Simulation summary

r²SCAN run on a-InGaZnO₄ (cooling rate 3 K/ps), Ga atom (bonded to 5 O; 2.41 Å from the defect) at interstitial H (charge +1; as a hydroxyl; nearest metals Zn at 2.3 Å, Ga at 2.4 Å, Zn at 2.4 Å, In at 2.6 Å and Zn at 2.7 Å) (remark: such values missed their lab check; a learned potential made the glass) finished: quadrupole coupling C_Q of ⁷¹Ga = 12.1 MHz, field-gradient asymmetry η = 0.51